reaction Ru(C6H6)(chd)* → Ru(chd)* + C6H6* on Ru(0001), chd: 1,3-cyclohexadiene by optB88-vdW//rev-vdW-DF2 (remark: the same calculation in rev-vdW-DF2 missed its lab check; the path may rise further; only an estimate, as no saddle converged) => activation barrier from the adsorbed reactant 1.06 eV, energy of the transition state relative to the gas-phase reactant -0.59 eV
CH₃C(CH)O(ads) → CH₃CCH(ads) + O(ads) on CoAl(110) with mixed Al/Co termination by optB88-vdW//rev-vdW-DF2 (remark: the same calculation in rev-vdW-DF2 missed its lab check) => activation barrier from the adsorbed reactant 0.29 eV
SiH₃F* dissociation to SiH₃* + F* at the (110) surface of molybdenum by rev-vdW-DF2 (remark: this method missed its lab check; it probably has a faster way to split) => activation barrier from the adsorbed reactant 1.33 eV, energy of the transition state relative to the gas-phase reactant -1.16 eV
reaction Ru(EtCp)2* → Ru(cyclo[C(CHCH3)CHCHCHCH])(EtCp)* + H* on Al-terminated RuAl(100) by r2SCAN+rVV10//rev-vdW-DF2 (remark: the same calculation in rev-vdW-DF2 missed its lab check) => activation barrier from the adsorbed reactant 1.23 eV, energy of the transition state relative to the gas-phase reactant 0.44 eV